First-principles data

tetragonal Mn₄W₂GeSi (space group P4/mmm, no. 123)
functional: PBEsol+SOC
density of states within about 0.2 eV of the Fermi level: 0.461 states/eV per atom